Tl₂BrCl (P4/mmm, no. 123) by HSE06 hybrid DFT (remark: doubtful: it includes the strain energy of another functional's geometry) => alloy formation enthalpy from the Fm3̄m parent compounds TlBr and TlCl 8.437 meV atom⁻¹